Computed values

CsPrS2 (#166), vacant Pr site | HSE06 (remark: further charges may be stable; 4f levels left out) | (3+/+) thermodynamic transition level above the valence band edge: 0.71 eV | (3+/+) thermodynamic transition level below the conduction band edge: 2.29 eV | (+/-) thermodynamic transition level above the valence band edge: 1.38 eV | (+/-) thermodynamic transition level below the conduction band edge: 1.62 eV | (-/3-) thermodynamic transition level above the valence band edge: 1.49 eV | (-/3-) thermodynamic transition level below the conduction band edge: 1.52 eV
bridgmanite (magnesium metasilicate), (010) slab, terminated by O over Si and, on the other side, terminated by MgO over O | r²SCAN | averaged surface energy E_surf: 1.54 J m-2 | occupied surface-state energy referenced to the valence band top: 0.30 eV | E_CBM − E_SS (lowest unoccupied surface state): 2.26 eV | average isotropic surface stress (positive = tensile): -1.8 N/m